{"formula": "WPt2", "sg": "Immm", "xc": "r2SCAN + SOC", "remark": "not checked against measurements", "electron-phonon coupling constant λ": 0.539, "transport electron-phonon coupling constant λ_tr (along a)": 0.717, "transport electron-phonon coupling constant λ_tr (along b)": 0.532, "transport electron-phonon coupling constant λ_tr (along c)": 0.596, "logarithmic average phonon energy ω_log [meV]": 14.5}